Computed values

HfO2 with an interfacial layer of SiO2 on Si0.5Ge0.5(001) strained to match silicon, mean line of the regular O atoms inside the amorphous SiO2 on the channel's lower face in a stack by PBEsol on HSE06 geometries (remark: one small model of the interface; the alloy is an ordered stand-in) => RMS deviation of per-atom initial-state O 1s shifts from their mean 0.33 eV
non-crystalline In–Ga–Zn oxide with [In]:[Ga]:[Zn] = 1:4:1, 102 O atoms, defect-free, quenched sample 6 by DFT (r2SCAN) (remark: not checked against measurements; a learned potential made the glass) => one-sigma scatter of initial-state 1s BE shifts among O atoms 0.37 eV, initial-state min(EB) − ⟨EB⟩ for O 1s -1.10 eV, largest upward shift of the O 1s core-level binding energy from its site-averaged value (initial-state model) 0.88 eV